First-principles data

Within r2SCAN ΔSCF on r2SCAN+rVV10 geometries, a surface Ti atom (bonded to 5 O, and to C of the adsorbate; 0.9 Å below the adsorbate-free surface's top heavy atom) beside the adsorbed product of the step InMe3 → InMe2* + Me* on pristine rutile TiO₂(110) (surface concentration Γ = 0.87 nm⁻²) (remark: its lab check passed, but had no case like this; the product may have lower forms; less sure for a transition metal in a compound) is found to have an initial-state part of the Ti 2p3/2 shift (relative to the substrate's own line) of -0.48 eV.